Crystal & Symmetry & Case & Method & Remark & Result \\
\hline
Cs$_{4}$SSe & R-3m, rhombohedral & I atom occupying a S lattice site (IS), 1/4 substitution & r2SCAN+D3(BJ) & doubtful: the moment doesn't fit the electron count, so bands are partly filled on this k-mesh & net spin moment of the cell 0.750 μB; largest spin moment on one atom 0.013 μB \\
SiAsS & P-1, triclinic & two-dimensional crystal, 4L & HSE03 & doubtful: the cell may not be fully relaxed & theoretical band gap 1.8 eV \\
(110) AlRhIrMg surface & F-43m, cubic & t$_{film}$ = 8.5 Å & optB88-vdW & - & work function 4.7 eV \\
In$_{3}$Ag$_{8}$ & C2/m, monoclinic & - & PET-OMAD-S (machine-learned potential) & without LO-TO splitting & highest zone-center phonon 153 cm-1 \\